When a Zr atom (in a molecule with no bond to the surface; bonded to 4 N) of intact adsorbed Zr(NEtMe)4 on amorphous SiO₂ with 4.1 OH groups/nm² (coverage 0.69 per nm²) is calculated with HSE06 ΔSCF on r2SCAN+rVV10 geometries (remark: not checked against measurements; one small patch, and a learned potential made the glass; the surface is metastable, as it has a lower form; at best metastable, as a reacted form is lower; less sure for a transition metal in a compound), the core-level Zr 3d5/2 binding-energy shift (relative to Zr bonded to 4 N in gaseous Zr(NEtMe)4) is 0.87 eV. When the gas-phase reaction SnCl4(py) → SnCl4 + pyridine (py: pyridine) is calculated with a collision-limit estimate on r2SCAN-D4//PBE0-D3(BJ) (remark: not checked against measurements), the upper-bound log10 k(p→∞) at 200 °C, with k in s⁻¹ is 10.5, the upper-bound log10 k(p→∞) at 300 °C, with k in s⁻¹ is 11.8 and the upper-bound log10 k(p→∞) at 400 °C, with k in s⁻¹ is 12.7. We ran r2SCAN molecular dynamics on one impact of a neutral 50 eV Ar atom on clean monoclinic HfO₂(-111) surface (incident along the normal, on a line that passes 0.83 Å from O 1.0 Å below the top and 1.46 Å from Hf 1.5 Å below the top, slab at 0 K) (remark: not checked against measurements; one trajectory, not a mean) and found that its number of the slab's bonds left broken (between the atoms that remain, after relaxing) is 5 and its number of new bonds in the slab (between the atoms that remain, after relaxing) is 4. We ran r2SCAN+rVV10 on initially bare Al(110), after adsorbing 6.7 H per nm² (0.90 nm² cell) (remark: a rebuilt layer, which a real surface needn't reach) and found that its mean net atomic charge (Bader) before modification, surface Al that gains 1 added H neighbours is -0.03 e, its mean Bader charge of surface Al bonded to 1 added H, after modification is 0.51 e, its mean d(Al–Al) of intact back bonds, pre-modification, surface Al receiving 1 added H is 2.799 angstrom and its ⟨d(Al–Al)⟩ of the intact back bonds after modification for surface Al bonded to 1 of the added H atoms is 2.826 angstrom.